Calculated properties

## ruthenium in P6$_{3}$/mmc, brittle cleavage parallel to the (11$\bar{2}$0) crystallographic plane, interlayer spacing 1.35 Å at the cleavage plane
DFT-r2SCAN results
remark: r2SCAN probably overstates the clean faces' magnetism
rigid separation energy (at a rigid opening of 0.15 Å): 0.198 J/m²
rigid separation energy (at a rigid opening of 0.3 Å): 0.668 J/m²
rigid separation energy (at a rigid opening of 0.45 Å): 1.277 J/m²
rigid separation energy (at a rigid opening of 0.6 Å): 1.943 J/m²
rigid separation energy (at a rigid opening of 0.8 Å): 2.835 J/m²
rigid separation energy (at a rigid opening of 1.05 Å): 3.868 J/m²

## hydroxylated monoclinic HfO2(-111), with 2.3 terminal OH and 2.3 bridging OH per nm², surface Hf atom (bonded to 6 O, and to Br of the adsorbate; 1.9 Å below the adsorbate-free surface's top heavy atom) beside the adsorbed product of the step O-HfBr3* + H2O → O-HfBr2(OH)* + HBr (earlier: HfBr4 binds at O-H and loses Br as HBr), coverage 0.76 per nm²
HSE06 ΔSCF on r2SCAN+rVV10 geometries results
remark: its lab check passed, but had no case like this; the product may have lower forms; less sure for a transition metal in a compound
core-level Hf 4f7/2 binding-energy shift (relative to the substrate's own line): 0.16 eV

## O at an interstitial site in amorphous In-Zn oxide (In:Zn = 5:1 at. ratio), site that at defect charge 0 hosts a peroxo group, with two O–In bonds of 2.12 and 2.19 Å from one O and two of 2.18 and 2.42 Å from the other
DFT-HSE06 results
remark: a learned potential made the glass; not checked against measurements, and a related check on crystals missed; a single hole may be bound too weakly; one site in one model
effective correlation energy U: -1.05 eV

## bare C54-TiSi2(001), reaction Hf(NMe2)4 → C8H23HfN4* + H* (by C-H scission; Hf(NMe2)4 = tetrakis(dimethylamido)hafnium) at a full inhibitor layer of butanal (bound by butanal → C4H7O* + H*; 3.8 per nm²), 1.57 nm² cell, gas at 10 Pa
transition-state theory on r2SCAN+rVV10 results
remark: not checked against measurements; a product has no bond to the surface, and might desorb; an unconfirmed saddle; the inhibitors move aside, over an unknown barrier; the slab has a lower form; with estimated vibrations
log10 of the reverse rate constant in s⁻¹ (250 °C): 11.6

## 180° polarization domain wall on (11$\bar{2}$0) in wurtzite-structure Ga$_{0.500}$Sc$_{0.500}$N, armchair-type inversion domain boundary, one disorder realization with 240 sites
PBEsol on r2SCAN+rVV10 geometries results
remark: not checked against measurements
wall energy: 170 mJ/m²
mean barrier for the wall to move one step, held flat: 95 mJ/m²

## baddeleyite (zirconia), Zr-site Ag, energetically preferred configuration in each charge state
DFT-HSE06 results
remark: the supercell may bias an open shell's anisotropy; not checked against measurements
slope of the formation energy with tensile biaxial strain in the (001) plane (charge -2, Fermi level at the valence band top): -244 meV/%
slope of the formation energy with tensile strain under uniaxial stress along [100] (charge -2, Fermi level at the valence band top): -83 meV/%

## InP (F-43m) with Be on 3.12% of the In sites (6.1×10²⁰ cm⁻³), periodic array of neutral dopants, at the undoped r2SCAN+rVV10 lattice, no spin-orbit coupling
TASK on r2SCAN geometries results
remark: not checked against measurements
Fermi level below the valence band edge (undoped host with as many holes in jellium): 0.182 eV

## bare Pt(111), reaction EtOH → C2H5O* + H* (by C-H scission; EtOH = ethanol), 1.07 nm² cell
optB88-vdW//r2SCAN+rVV10 results
remark: r2SCAN+rVV10 missed its lab check on barriers; its electronic state is in doubt
activation barrier (from the adsorbed state): 0.66 eV
transition-state energy (relative to the separated reactants): -0.04 eV

## gas-phase reaction ZnCp2 → ZnCp + Cp
r2SCAN-D4//PBE0-D3(BJ) results
remark: not checked against measurements
bond dissociation enthalpy at 298 K: 234.9 kJ/mol

## gas-phase reaction HfCp2Cl2 + HOSiH2OSiH2OH → Hf(OSiH2OSiH2OH)Cp2Cl + HCl, second reactant: a molecular model of a pair of neighbouring silanols; surface modeled: silica
PW6B95-D3(BJ)//ωB97X-D3(BJ) results
remark: not checked against measurements; the saddle lies below the separated products; a proton relay through the neighboring OH wasn't searched, and can be far lower; a lower saddle may exist
activation enthalpy at 298 K (from separated reactants, singlet path): -16.1 kJ/mol

## H_i in a-In-Ga-Zn-O (In:Ga:Zn = 3:2:1)
HISS results
remark: a learned potential made the glass; not checked against measurements
standard deviation over sites of the lowest single-hop barrier (charge +1, the proton moves to another O): 0.33 eV

## Ba1 Ga1 Ge1 in P6$_{3}$/mmc, r2SCAN lattice parameters and atomic positions
r2SCAN + Boltzmann transport with a constant mean free path results
remark: this method missed its lab check
apparent carrier density from the size of the mean Hall coefficient at 295 K: 1.95 ×10²² cm⁻³
Hall mobility at 295 K per nm of mean free path: 1.28 cm²/(V s)